When TiPdSi2 (Pmn21) (-0.5% uniaxial strain along [001]) is calculated with PET-MAD-S 1.6 (machine-learned potential), the atomic volume is 14.2 Å³ per atom. When MnFePt6 (P4/mmm) is calculated with PBEsol, the magnetization M is 1.10 μ_B/atom. When SnCsBrCl2 perovskite (P4/mmm) is calculated with PET-MAD-S 1.6 (machine-learned potential), the formation energy per atom is -1.59 eV/atom. When Ta7Fe6B8 (P6/m) is calculated with PBE, the atomic volume is 10.8 Å³ per atom. When orthorhombic CuGe3Te4 (Cmmm) is calculated with MACE-MPA-0 (machine-learned potential), the bulk modulus B is 50 GPa. When monoclinic GaAlY6N8 (C2/m) is calculated with SCAN (remark: doubtful: it includes the strain energy of another functional's geometry), the formation energy per atom is -1.61 eV/atom. When rhombohedral Ta2LiKO6 (R3) is calculated with optB88-vdW (remark: doubtful: the result may have an error that comes from the set-up or the analysis), the effective mass of electrons is 0.71 m_0. When cubic PdNi3 (Fm-3m) (under 2 GPa) is calculated with MEAM (force field), the atomic volume is 11.9 Å³ per atom. We ran PBE0 on trigonal SnCdPb4Te6 (P-3m1) and found that its computed E_gap is 1.53 eV. We ran r2SCAN on rhombohedral GaZnYO4 (R3m) and found that its computed smallest direct gap is 3.003 eV. When hexagonal AlN (P-6m2) is calculated with PET-OMat-S (machine-learned potential), the total energy per atom referenced to the zinc-blende (B3) structure is 760.0 meV per atom. When orthorhombic AlGaScN3 (Imm2) is calculated with PBE, the effective mass of electrons is 0.51 m_0. When monoclinic Al2GaInS6 (Cm) is calculated with MACE-MPA-0 (machine-learned potential), the formation energy per atom is -0.79 eV/atom. When monoclinic WHfO5 (C2) ((100) in-plane biaxial strain of +3.6%, no out-of-plane cell relaxation) is calculated with HSE06@PBE, the computed E_gap is 3.98 eV. We ran PBEsol on ZrMoMn2Ru4 (R-3m) (+1.5% biaxial strain in the (0001) plane) and found that its length of lattice vector a is 4.397 angstrom, its cell parameter along the c axis is 21.07 angstrom, its mass density is 9.901 g/cm3, its mean NN distance is 2.580 angstrom, its distance from manganese to the closest atom in its first coordination shell is 2.563 angstrom and its distance from Mn to its farthest first-shell neighbor is 3.087 angstrom. When monoclinic Al2GaYN4 (C2/m) is calculated with PBEsol, the hole effective mass mh* harmonically averaged over directions is 0.445 m_0, the Voigt–Reuss–Hill shear modulus is 123.8 GPa, the isotropic Young's modulus in the Voigt–Reuss–Hill (VRH) scheme is 309.6 GPa, the νH is 0.250 and the polycrystalline longitudinal elastic wave velocity vl is 8.226 km s⁻¹. When tetragonal CuCl2 (P4/mmm) is calculated with r2SCAN+D3(BJ), the computed E_gap is 0.00 eV. When trigonal Cu2Co3 (P-3m1) is calculated with PBEsol, the magnetization M is 0.92 μ_B/atom. When RbKDy2S4 (C2/m) is calculated with SevenNet-0 (machine-learned potential), the atomic volume is 27.0 Å³ per atom. When tetragonal FeRbF4 (P4/mmm) ((001)-plane biaxial strain: +3%) is calculated with PBEsol, the energy difference ΔE with respect to the unstrained lattice is 11.97 meV per atom and the half-trace of the in-plane stress tensor (compression negative) is 3.704 GPa. When orthorhombic SnGeSi2O8 (Imm2) ((010)-plane biaxial strain: -1%) is calculated with HSE06, the computed E_gap is 4.90 eV. We ran LDA on hexagonal Ba3SSe2 (P-6m2) (remark: doubtful: it includes the strain energy of another functional's geometry) and found that its formation energy per atom is -2.04 eV/atom. When monoclinic NiIrTi2Si2 (P2_1/m) (ε_[001] = -1.5%, uniaxial) is calculated with PBE, the distance from Si to its farthest first-shell neighbor is 2.701 angstrom and the avg. transverse strain εT is 0.511 %. When rhombohedral AgYSeTe (R3m) is calculated with PBE+D3(BJ), the hole effective mass mh* harmonically averaged over directions is 0.239 m_0. We ran MACE-MPA-0 (machine-learned potential) on monoclinic TaScO4 (P2_1) (remark: without LO-TO splitting) and found that its highest phonon wavenumber at q = 0 (without LO–TO splitting) is 792 cm^-1. When CuAu-ordered Ga2PAs ((001)-plane biaxial strain: -0.5%) is calculated with r2SCAN+rVV10, the energy difference ΔE with respect to the unstrained lattice is 0.585 meV per atom and the half-trace of the in-plane stress tensor (compression negative) is -0.730 GPa. We ran GW (G0W0@PBE) on InAl2P3 (P3m1) (-2.4% biaxial strain in the (0001) plane) and found that its computed E_gap is 1.61 eV. We ran PBE on cubic Sn3Sr (Pm-3m) and found that its atomic volume is 28.9 Å³ per atom. When monoclinic MgMnOS (Cm) is calculated with PBE (remark: doubtful), the hole effective mass mh* harmonically averaged over directions is 1.421 m_0. When GeSi3O8 (Immm) is calculated with PBE, the hole effective mass mh* harmonically averaged over directions is 1.314 m_0. We ran PBEsol on monoclinic GeSiO4 (P2) (ε_[001] = -1%, uniaxial) and found that its energy difference ΔE with respect to the unstrained lattice is 0.209 meV per atom and its uniaxial stress σ (positive in tension) is -0.560 GPa. We ran PBE on an isolated sheet of GaTe (in-plane εxx = εyy = +1%) and found that its E_vac − E_CBM is 3.55 eV.